According to DFT-r2SCAN, monoclinic HfO$_{2}$ (110) twin boundary, Zr on Hf site (substituting for Hf 2.0 Å from the boundary plane, charge 0, one solute atom per 1.15 nm²) (remark: not checked against measurements) has an energy of the segregated solute minus that of the solute on a substitutional site in bulk HfO$_{2}$ of -0.02 eV.